Calculations on rhombohedral HgGa₄As₄S (space group R3m, rhombohedral) with the study of doping limits (r2SCAN, against HSE06's band edges) yield an n-type Fermi-level pinning position below the conduction band edge of -0.07 eV, a VBM-referenced Fermi energy at the hole-doping limit of 0.64 eV and a larger of the n-type and p-type doping limits of 0.64 eV.
With the study of doping limits (r2SCAN, against HSE06's band edges), we obtain for Cd2TiSn2O8 (space group C2/m) an n-type Fermi-level pinning position below the conduction band edge of 0.02 eV.
Calculations on monoclinic Ca₈Ta₁₆O₃₁ (space group Pm, monoclinic) with the study of doping limits (r2SCAN, against HSE06's band edges) yield an n-type Fermi-level pinning position below the conduction band edge of 1.50 eV and a VBM-referenced Fermi energy at the hole-doping limit of -1.15 eV.
With the study of doping limits (r2SCAN, against HSE06's band edges), we obtain for monoclinic Sr₂Bi₂O₂Se₃ (space group C2/m, monoclinic) an n-type Fermi-level pinning position below the conduction band edge of 0.15 eV and a VBM-referenced Fermi energy at the hole-doping limit of -0.08 eV.